At the r2SCAN+rVV10 level, a single Mo adatom on the Cu_0.75Ge_0.25 top layer of Cu(111) (remark: the added element's arrangement is assumed) shows a distance to the nearest Cu atom (at its lowest site) of 2.57 Å, a height above the clean surface's outermost atom (at its lowest site) of 1.90 Å, a Bader charge (at its lowest site) of 0.43 e and a magnitude of its Hirshfeld spin moment (at its lowest site) of 4.12 μB.